According to PET-OMat-S (machine-learned potential), V$_5$Se$_2$S$_2$ [No. 12] has a formation energy from the elements of -0.76 eV per atom.